Calculated properties

With HSE06, we obtain for a Cu-on-Al substitution (Cu_Al) in ordered Ga₀.₂₅Al₀.₇₅P [No. 215] (ordered alloy) (remark: a charge may not be stable; this method missed its lab check) a highest stable charge of 1 e. Calculations on the O-Sn pair (Oᵢ–Sn_Hf) in monoclinic HfO₂ [No. 14] (charge -1, spin 1/2, about C1 symmetry, nucleus: Hf with 7 O at 2.04 to 2.25 Å, 3.19 Å from the atom with the most spin) with r2SCAN on HSE06 geometries (remark: this charge is never the stable one) yield a net spin on the atom (in its Voronoi cell) of -0.005 electrons. Calculations on brittle cleavage parallel to the (0001) crystallographic plane of SiC [No. 186] (6H) with r2SCAN (remark: this method missed its lab check; may depend on the slab's thickness; leaves out plastic flow and lattice trapping) yield a Griffith mode-I fracture toughness of 1.87 MPa m^0.5. Calculations on the product complex of the gas-phase reaction CoCp2 + SiF(OSiH3)3 → CoCpF + Si(OSiH3)3(cyclo[CHCHCHCHCH]) (doublet; second reactant: a molecular model of a fluoride; surface modeled: silica) with ωB97X-D3(BJ) yield an entropy at 298 K and 1 bar relative to the separated reactants of -200.2 J/(mol K), a total Hirshfeld charge on the first reactant's atoms of 0.32 e and a net spin population on the first reactant's atoms of 0.97. Calculations on the reaction Mo(N(CH₃)₂)4* → Mo(N(CH₃)₂)3* + N(CH₃)₂* on Mo(321) precovered with 5.4 Si per nm² (in-plane cell area 1.67 nm²) with harmonic transition-state theory on optB88-vdW//rev-vdW-DF2 (remark: the same calculation in rev-vdW-DF2 missed its lab check on clean surfaces' barriers; the barrier may be too high, as the path starts above the reactants' lowest state; only an estimate, as no saddle converged; may be too fast, as any rise to the separated fragments isn't counted) yield a log10 of the forward rate constant in s⁻¹ (200 °C) of 5.5, a log10 of the forward rate constant in s⁻¹ (300 °C) of 6.9, a log10 of the forward rate constant in s⁻¹ (400 °C) of 7.9 and a log10 of the reaction probability per collision from the gas (300 °C) of -0.2. Calculations on the nonpolar orthorhombic Pbcn polymorph of HfO₂ at cation fractions of 12.5% Sc and 6.25% W (fully relaxed Hf₂₆Sc₄W₂O₆₄ supercell, one special quasi-random structure) with HSE06 on r2SCAN+rVV10 geometries (remark: not checked against measurements) yield a highest filled level relative to the polar Pca21 phase's (aligned at the anions) of -0.31 eV and a lowest empty level relative to the polar Pca21 phase's (aligned at the anions) of 0.27 eV. With optB88-vdW//rev-vdW-DF2, we obtain for the reaction Pt(CH3)2(CO)2* → Pt(CH3)(CO)2* + CH3* on Si-terminated PtSi(011) (axes b < a < c) precovered with 3.8 CH3 per nm² (in-plane cell area 1.58 nm²) (remark: the same calculation in rev-vdW-DF2 missed its lab check on clean surfaces' barriers) an activation barrier from the adsorbed reactant of 0.40 eV, an energy of the transition state relative to the gas-phase reactant of -0.99 eV and an energy of the transition state less that on the clean surface, both relative to the gas of 0.09 eV. With r2SCAN ΔSCF on r2SCAN+rVV10 geometries, we obtain for a C atom (bonded to 3 C) of intact adsorbed benzaldehyde on hydroxylated monoclinic ZrO2(-111), with 4.5 bridging OH per nm² (coverage 0.75 per nm²) (remark: not checked against measurements; a bond of the surface opens) a core-level C 1s binding-energy shift (relative to C bonded to 3 C in gaseous benzaldehyde) of -1.27 eV, an initial-state part of the C 1s shift (relative to C bonded to 3 C in gaseous benzaldehyde) of 0.03 eV and a final-state (screening) part of the C 1s shift (relative to C bonded to 3 C in gaseous benzaldehyde) of -1.30 eV. Calculations on As-substituted Ru(101̄1) (one host atom replaced in the top layer) with r2SCAN+rVV10 on rescaled rev-vdW-DF2 geometries (remark: the same calculation in rev-vdW-DF2 missed its lab check on pure metals) yield a substitution energy (As taken from gaseous AsH3 minus 3/2 H2, Ru returned to solid Ru) of -2.60 eV and a segregation energy (from the like site 4.4 Å deep, negative if this site is favored) of -2.74 eV. Calculations on (Sr, Ta):ZrO₂, antipolar orthorhombic Pbca, Sr/(all cations) = 3.12%, Ta/(all cations) = 6.25% (fully relaxed Zr₂₉Ta₂SrO₆₄ supercell, one special quasi-random structure) with LDA (remark: not checked against measurements) yield an energy relative to the polar Pca21 phase of -14.2 meV per formula unit. With r2SCAN + one-dimensional multiphonon theory with HSE06 coupling, we obtain for the H-C pair (Hᵢ–C_O) in sapphire (Al₂O₃) (spin state with total moment 0 μB for defect charge +1 and 1 μB for defect charge 0) (remark: a lower electronic state was found; one vibration describes it poorly; from an extrapolated curve; other routes probably dominate; depends on where the coupling is taken; such values missed their lab check badly, and real capture can be far faster) a direct multiphonon capture cross-section at 300 K (electron capture at charge +1) of 6.9e-18 cm². With ωB97X-V, we obtain for the activated complex of the bimolecular gas-phase abstraction in which RuCl₂(CO)₃ and CH₃ react to form RuCl(CO)₃ and CH₃Cl (on the doublet surface) a Ru-Cl distance (breaking bond) of 2.41 Å, a Ru-Cl Mayer bond order (breaking bond) of 0.60, a C-Cl distance (forming bond) of 2.12 Å and a C-Cl Mayer bond order (forming bond) of 0.56. Calculations on interstitial H near the Al₂O₃/Al₀.₂₅Ga₀.₇₅N(0001) interface (2.1 Å from interface 2 into the amorphous Al₂O₃, N-polar (0001̄) Al₀.₂₅Ga₀.₇₅N/Al₂O₃, 1 O neighbours in charge state +1, 2 Al in charge state -1, Fermi level at the valence-band maximum of Al₀.₂₅Ga₀.₇₅N, referenced to H₂ molecules) with HISS (remark: one site in one model; not checked against measurements) yield a formation energy (charge +1) of -2.24 eV and a formation energy (charge 0) of 2.58 eV. Calculations on an O atom (neighbours Ga at 1.88 Å (which has 4 O), Ga at 1.98 Å (4 O), In at 2.04 Å (5 O)) in low-density non-crystalline InGaZnO₄ (mass density 5.53 g/cm³) (pristine, quenched model 6, 1 eV broadening, energies calibrated against the measured ZnO peak) with LAK with a full core hole on r2SCAN geometries (remark: not checked against measurements; a learned potential made the glass) yield a peak cross-section of the O K-edge absorption (1st of 3 peaks) of 1.05 Mb, a peak cross-section of the O K-edge absorption (2nd of 3 peaks) of 0.79 Mb and a peak cross-section of the O K-edge absorption (3rd of 3 peaks) of 0.43 Mb. Calculations on the gas-phase dissociative ionization e⁻ + NbHEt4 → NbEt4⁺ (rearranged) + H + 2 e⁻ with B2GP-PLYP-D3(BJ)//ωB97X-D3(BJ) (remark: not checked against measurements) yield a thermochemical threshold energy at 0 K of 7.96 eV. With HSE06, we obtain for C_O-F complex near the a-HfO₂/a-InGaZnO₄ interface (depth in a-InGaZnO₄ = 0.9 Å, relative to interface 1) (remark: one site in one model) a net spin moment (charge state -1) of 0.00 μB. Calculations on the Si₃H₈* → SiH₃SiHSiH₃* + H* elementary reaction on Si-terminated CoSi₂ ((111) facet) with 3.4 ethylcyclopentadienyl groups per nm² preadsorbed (in-plane cell area 1.49 nm²) with optB88-vdW//rev-vdW-DF2 (remark: the same calculation in rev-vdW-DF2 missed its lab check on clean surfaces' barriers; the layer has a lower arrangement that the search missed) yield an activation barrier from the adsorbed reactant of 1.98 eV and an energy of the transition state relative to the gas-phase reactant of 1.35 eV. Calculations on a lone Mn adatom on 1.5% biaxially compressed Ta(110) with r2SCAN+rVV10 (remark: not checked against measurements) yield a hopping diffusion barrier in the easiest direction of 0.254 eV. Calculations on the reaction Ni(iPr-dad)2* → Ni(iPr-dad)* + iPr-dad* on Ni/Si-terminated NiSi(111) precovered with 1.3 N(CH3)2 per nm² (1.54 nm² cell, iPr-dad: 1,4-diisopropyl-1,4-diazabutadiene) with RPBE//rev-vdW-DF2 (remark: the barrier may be too high, as the path starts above the reactants' lowest state; the clean surface's value is doubtful; DFT didn't follow the whole path) yield an energy of the transition state less that on the clean surface, both relative to the gas of 1.04 eV. With harmonic transition-state theory on optB88-vdW//rev-vdW-DF2, we obtain for the reaction Cu(hfac)(vtms)* → Cu(CF3C(O)CC(CF3)O)(vtms)* + H* on Al-terminated θ-CuAl2(001) precovered with 15.9 Al per nm² (1.83 nm² cell, hfac: hexafluoroacetylacetonate, vtms: vinyltrimethylsilane, SiC5H12) (remark: the same calculation in rev-vdW-DF2 missed its lab check on clean surfaces' barriers; the surface itself rearranges; a bond is so stretched that an adsorbate may be little more than its pieces; an adsorbed state may be short-lived; it may split as it lands; the barrier may be far too high, as the path may not begin at the reactant's lowest pose; may be too fast, as any rise to the separated fragments isn't counted) a log10 of the forward rate constant in s⁻¹ (200 °C) of -11.3, a log10 of the forward rate constant in s⁻¹ (300 °C) of -6.9 and a log10 of the forward rate constant in s⁻¹ (400 °C) of -3.8. With PBEsol on HSE06 geometries, we obtain for the vacancy-P pair (v_Ge–P_Ge) in Ge (at the measured lattice, charge 0, spin 1/2, about Cs symmetry, nucleus: Ge with 4 Ge at 2.44 to 2.48 Å, 2.48 Å from the atom with the most spin, mean of 2 alike) (remark: probably depends on the cell's size; sensitive to the k-mesh) a net spin on the atom (in its Voronoi cell) of 0.038 electrons. Calculations on the elementary step ScBr₃* → ScBr₂* + Br* over Al/Sc-terminated Al₃Sc(111) with 16.4 Al adatoms per nm² (in-plane cell area 1.16 nm²) with harmonic transition-state theory on rev-vdW-DF2 (remark: this method missed its lab check on clean surfaces' barriers; the barrier may be too high, as the path starts above the reactants' lowest state; may be too fast, as any rise to the separated fragments isn't counted) yield a log10 of the reaction probability per collision from the gas (300 °C) of 0.0. Calculations on intragranular diffusion of F in bulk Cu with r2SCAN (remark: this method missed its lab check) yield an energy of the substitutional F above the most stable state of F there of 0.00 eV, an energy of the pair of substitutional F and a vacancy on Cu sites above the most stable state of F there of 0.45 eV and an energy of the interstitial F above the most stable state of F there of 0.90 eV. With G0W0@ωB97X-D3(BJ)//ωB97X-D3(BJ), we obtain for gaseous GaBr3(SMe2) (name: tribromo(dimethyl sulfide)gallium) (remark: not checked against measurements) a binding energy of occupied level 14 (counted from the highest, with levels of like energy grouped) of 23.4 eV, a binding energy of occupied level 15 (counted from the highest, with levels of like energy grouped) of 23.8 eV, a binding energy of occupied level 16 (counted from the highest, with levels of like energy grouped) of 24.0 eV, a binding energy of occupied level 17 (counted from the highest, with levels of like energy grouped) of 26.8 eV, a binding energy of occupied level 18 (counted from the highest, with levels of like energy grouped) of 26.9 eV and a binding energy of occupied level 19 (counted from the highest, with levels of like energy grouped) of 27.0 eV. With r2SCAN, we obtain for BAs [No. 216] ((111)[112̄] shear superimposed on a constant hydrostatic tensile stress of 2 GPa, other stress components relaxed, stress and strain relative to the hydrostatic state) a stiffness of the softest long-wavelength acoustic wave (at 35% shear strain) of 12.6 GPa. With ωB97M-V/SMD//B3LYP-D4, we obtain for the first intermediate (INT1) of the HF₂⁻-induced Si-Si bond cleavage in Si(SiH₃)F₂-SiH₃ (silicon cluster model) in water (2 further explicit waters, etchant at 1 mol/L, associative path; at this point: adduct) a Si-Si Wiberg bond order (bond to the leaving group) of 0.92, an intrinsic atomic orbital charge on the central Si of 1.21 e and an intrinsic atomic orbital charge on the leaving Si of 0.32 e. With r2SCAN + Landauer transport, we obtain for W at the Σ3 (111)[1-10] symmetric tilt grain boundary (coherent twin) in fcc Rh (substituting for Rh, 3.2 solute atoms per nm²) (remark: this method missed its lab check on pure metals' clean boundaries; may not be converged) a specific resistance added to the clean boundary's of 0.146 fΩ m², a specific resistance of 0.220 fΩ m², a mean electron reflection probability of 32.7 % and a Landauer conductance per area of 1.488 ×10¹⁵ S/m². Calculations on one N2 molecule in amorphous Y2O3 with PBE0-D3(BJ) on r2SCAN+rVV10 geometries (remark: not checked against measurements; a learned potential made the glass; in some cells counted from a lower form of the glass) yield a solution energy at the lowest site (from the free gas, negative if bound, median over 5 cells) of 0.62 eV. With r2SCAN molecular dynamics, we obtain for a primary knock-on nitrogen atom in Si₃N₄ (β-Si₃N₄ structure, on a threefold axis, 3-fold coordinated by Si, 182-atom supercell at 0 K, PKA direction [-0.96 1 -0.04 0.97], 15° from the nearest bond direction, impact parameter 0.5 Å with the Si atom 1.7 Å ahead) (remark: not checked against measurements) an energy stored in the relaxed damage (after a recoil of 42.8 eV) of 9.07 eV. With HSE06 on r2SCAN geometries, we obtain for an O atom (bonded to 1 Ga and 3 Zn; 3.32 Å from the defect) at interstitial H (charge -1; as a hydroxyl; nearest metals Zn at 2.2 Å, Zn at 2.3 Å, Zn at 2.3 Å, Zn at 2.4 Å and Zn at 2.5 Å) in amorphous Ga-Zn oxide (Ga:Zn = 1:5) (remark: such values missed their lab check; a learned potential made the glass; it may ionize in a larger cell; metals trap two of the electrons, and in HSE06 such forms are almost never as stable as charge +1) a quadrupole coupling C_Q of ¹⁷O of 3.38 MHz. Calculations on the etch step *Pd + *F → PdF(g) (the Pd is an adatom, and takes F from the terrace) on Pd(111) with its terrace covered by 1.0 F per nm² (surface area of 1.05 nm² per cell) with transition-state theory on r2SCAN+rVV10 (remark: not checked against measurements; a higher saddle may lie on the way; r2SCAN+rVV10's magnetism here may be an artefact; the products lie above the transition state) yield a log10 of the rate constant of crossing the barrier in s⁻¹ (25 °C) of 10.8, a log10 of the rate constant of crossing the barrier in s⁻¹ (250 °C) of 11.7 and a log10 of the rate constant of crossing the barrier in s⁻¹ (600 °C) of 12.1. Calculations on polar orthorhombic (Pca21) Hf₀.₅Zr₀.₅O₂ with La on 6.25% of the cation sites and Ta on 6.25% of the cation sites (Hf₁₄Zr₁₄La₂Ta₂O₆₄ SQS supercell, one configuration, matched to the polar phase's (001) plane at 0% biaxial strain, own lowest-energy orientation) with LDA (remark: not checked against measurements) yield a shortest edge of the pseudocubic cell of 5.035 Å, a middle edge of the pseudocubic cell of 5.050 Å and a longest edge of the pseudocubic cell of 5.216 Å.